| formula | system | functional | remark | net GPC (Ir, 400 °C) [atoms/nm²] |
|---|---|---|---|---|
| thermal ALD of Ir on Ir(211) using Ir(EtCp)(CHD) and CH3OH | doses: 10 Pa for 2 s then 100 Pa for 10 s, with 5 s purges, chd: 1,3-cyclohexadiene | a mean-field microkinetic model on optB88-vdW//rev-vdW-DF2 (worse than guessing on published processes) | this model missed its lab check; every site acts as a step edge in the model; the precursor already loosens a ligand as it lands; the model has no sink for the precursor's carbon, so any that stays limits growth; unlimited, CVD-like growth from an endless supply of gas, with solid C favoured | 4.2 |